First-principles data

Within rev-vdW-DF2//r2SCAN+rVV10, the reaction SiH2Cl2(g) → SiHCl2* + H* (dissociative adsorption) at the two atoms of one dimer (bare Si and bare Si) on clean Si(001)-2×1, strained by +3.0% in its plane (2.51 nm² cell) (remark: r2SCAN+rVV10 missed its lab check on barriers) is found to have an activation energy from the adsorbed state of 0.24 eV, a TS energy vs. separated reactants of -0.21 eV, an activation energy of the reverse reaction of 2.02 eV and an effective energy barrier (largest climb from any state to any later state on the path) of 0.24 eV.

The reaction OH* + benzotriazole → C6H4N3* + H2O on methylated amorphous SiO₂ as a model for SiOCH, with 2.8 Si–CH₃ nm⁻² and 1.4 OH nm⁻² (1.45 nm² cell) was studied in HSE06-D3(BJ)//r2SCAN+rVV10 (remark: r2SCAN+rVV10 missed its lab check on barriers; one patch of a glass that a learned potential made; the slab may have a lower form), where its activation barrier from the adsorbed state equals 1.50 eV and its apparent activation energy relative to the separated reactants equals 0.48 eV.